Simulation summary

When hexagonal titanium niobium silicide Ti<sub>7</sub>Nb<sub>3</sub>Si<sub>6</sub> (space group #189) is calculated with rVV10, the N(E) within ~0.4 eV of E<sub>F</sub> is 0.865 states/eV per atom.

When Pb substituting for Ge in W2MoGeSi5 (space group P1) (1 in 4) is calculated with DFT (PBEsol), the N(E) within ~0.4 eV of E<sub>F</sub> is 0.155 states/eV per atom.